| compound | system | method | theoretical smallest direct gap [eV] |
|---|---|---|---|
| GaInS2 | atomically thin sheet, two monolayers stacked with a 180° twist, sulfur over hollow sites | PBE+D3(BJ) | 1.508 |
| WS2 | sheet, two layers, turned 180°, S over a hollow | LDA (VWN) | 1.887 |